DFT results

At the rev-vdW-DF2 level, hexagonal Ti<sub>2</sub>GeN (space group P6<sub>3</sub>/mmc, #194) shows a volume per atom of 12.7 Å³/atom. According to r2SCAN meta-GGA, trigonal CsKSbH (space group P3m1, #156) has a volume per atom of 38.6 Å³/atom. According to OFR2, trigonal WMo<sub>5</sub> (space group P-3m1, #164) has a volume per atom of 15.5 Å³/atom. According to DFT (PBEsol), trigonal Sr<sub>3</sub>As<sub>2</sub> (space group P-3m1, #164) has a volume per atom of 31.6 Å³/atom. At the r2SCAN+rVV10 level, tetragonal Nb<sub>2</sub>S (space group P4/nmm, #129) (+2% uniaxial strain parallel to [110]) shows a volume per atom of 17.3 Å³/atom. At the DFT (PBEsol) level, cubic K<sub>3</sub>SeH (space group Pm-3m, #221) shows a volume per atom of 26.4 Å³/atom. According to HSE06 hybrid DFT, Sn2Si3 (space group Cm) has a volume per atom of 25.2 Å³/atom. At the DFT (PBEsol) level, LuInS2 (space group P63/mmc) shows a volume per atom of 23.3 Å³/atom.